First-principles data

Within DFT (PBEsol), tetragonal GaMoO4F [P4/nmm] is found to have a static dielectric constant of 9.4. Within DFT (PBEsol), layered perovskite NaLaTiO4 is found to have a static dielectric constant of 26.9. Sr2ScSbO6 [I4/m] (+0.8% biaxial strain in the (110) plane) was studied in DFT (PBEsol), where its static dielectric constant equals 23.5. Experimentally, unstrained Sr2ScSbO6 (tetragonal) has a static permittivity of 12.5 (at 1 MHz). trigonal CsNaAsH [P3m1] was studied in DFT (PBEsol) (remark: doubtful), where its static dielectric constant equals 10.4.